Simulation summary

LaRuSn (Pnma) / r²SCAN / resistivity times mean free path along worst axis 34.2 ×10⁻¹⁶ Ω m²
NaPd3Si2 (sodium palladium silicide) (Imm2) / r²SCAN / resistivity times mean free path along worst axis 34.5 ×10⁻¹⁶ Ω m²
Mg6Ir2Cu (P-3m1) / r²SCAN / resistivity times mean free path along worst axis 16.7 ×10⁻¹⁶ Ω m²
K8Au2OSe (Cmmm) / r²SCAN / resistivity times mean free path along worst axis 167 ×10⁻¹⁶ Ω m²
La8P3Te4Se (R-3m) / r2SCAN+rVV10 / resistivity times mean free path along worst axis 49.7 ×10⁻¹⁶ Ω m²
intermetallic La2CuAg (Amm2) / r²SCAN / resistivity times mean free path along worst axis 20.0 ×10⁻¹⁶ Ω m² / spin polarisation of current -7 %
intermetallic ScZrCu2 (Cmcm) / r²SCAN / resistivity times mean free path along worst axis 49.7 ×10⁻¹⁶ Ω m² / spin polarisation of current 9 %
intermetallic Pt8Cu2Ga (C2/m) / r²SCAN / resistivity times mean free path along worst axis 19.6 ×10⁻¹⁶ Ω m²
intermetallic FeRh5Al6 (Immm) / r²SCAN / resistivity times mean free path along worst axis 27.0 ×10⁻¹⁶ Ω m²
intermetallic La3Mg2Pd4 (C2/m) / r²SCAN / resistivity times mean free path along worst axis 27.9 ×10⁻¹⁶ Ω m²
intermetallic YAu6Zn6 (Immm) / r²SCAN / resistivity times mean free path along worst axis 18.2 ×10⁻¹⁶ Ω m²
Y4Bi3Se (yttrium bismuth selenide) (Cmmm) / r2SCAN+rVV10 / resistivity times mean free path along worst axis 30.6 ×10⁻¹⁶ Ω m²
Ag4Al3 (C2/m) / r²SCAN / resistivity times mean free path along worst axis 13.9 ×10⁻¹⁶ Ω m²
intermetallic RhCu6 (R-3m) / r²SCAN / resistivity times mean free path along worst axis 19.0 ×10⁻¹⁶ Ω m²
Mo2Fe3Si (molybdenum iron silicide) (P6_3/mmc) / r²SCAN / resistivity times mean free path along worst axis 20.2 ×10⁻¹⁶ Ω m² / spin polarisation of current 19 %
Mg2NiGe (magnesium nickel germanide) (P6_3/mmc) / r²SCAN / resistivity times mean free path along worst axis 22.6 ×10⁻¹⁶ Ω m²
FeNiSi (iron nickel silicide) (Pnma) / r²SCAN / resistivity times mean free path along worst axis 43.3 ×10⁻¹⁶ Ω m²
NaPd3Sn2 (P6mm) / r²SCAN / resistivity times mean free path along worst axis 24.0 ×10⁻¹⁶ Ω m²
BaIr2P2 (barium iridium phosphide) (I4/mmm) / r²SCAN / resistivity times mean free path along worst axis 16.6 ×10⁻¹⁶ Ω m²
Ag6PtF12 (silver platinum fluoride) (R-3) / r²SCAN / resistivity times mean free path along worst axis 133 ×10⁻¹⁶ Ω m² / spin polarisation of current -100 %
intermetallic Ca2Cu5Zn5 (Pmmm) / r²SCAN / resistivity times mean free path along worst axis 12.4 ×10⁻¹⁶ Ω m²
Pd8AgBi2 (Immm) / r²SCAN / resistivity times mean free path along worst axis 18.2 ×10⁻¹⁶ Ω m²
CrFe5 (C2/m) / r²SCAN / resistivity times mean free path along worst axis 13.7 ×10⁻¹⁶ Ω m² / spin polarisation of current 23 %
intermetallic HfNiRhIr (Pmmm) / r²SCAN / resistivity times mean free path along worst axis 12.0 ×10⁻¹⁶ Ω m² / spin polarisation of current -9 %
Mn2Pd8As (manganese palladium arsenide) (P4/mmm) / r²SCAN / resistivity times mean free path along worst axis 45.7 ×10⁻¹⁶ Ω m²
Zr4AlGe7 (zirconium aluminum germanide) (I-4m2) / r²SCAN / resistivity times mean free path along worst axis 81.6 ×10⁻¹⁶ Ω m²
intermetallic MoPt2Cu (P4/mmm) / r²SCAN / resistivity times mean free path along worst axis 10.6 ×10⁻¹⁶ Ω m²
intermetallic GdNiZn (P-62m) / r²SCAN / resistivity times mean free path along worst axis 24.4 ×10⁻¹⁶ Ω m²
intermetallic PdAuZn5 (P4/mmm) / r²SCAN / resistivity times mean free path along worst axis 13.0 ×10⁻¹⁶ Ω m²
SrMg9Zn2 (I41/amd) / r²SCAN / resistivity times mean free path along worst axis 28.2 ×10⁻¹⁶ Ω m²
Sc6GaS4 (scandium gallium sulfide) (Cmcm) / r²SCAN / resistivity times mean free path along worst axis 38.2 ×10⁻¹⁶ Ω m²
intermetallic Ti2PdPt (Cmmm) / r²SCAN / resistivity times mean free path along worst axis 11.0 ×10⁻¹⁶ Ω m²